DFT results

## Ba2TiSnS6 (Fm-3m)
DFT (LDA) results
formation energy from the elements: -1.4 eV per atom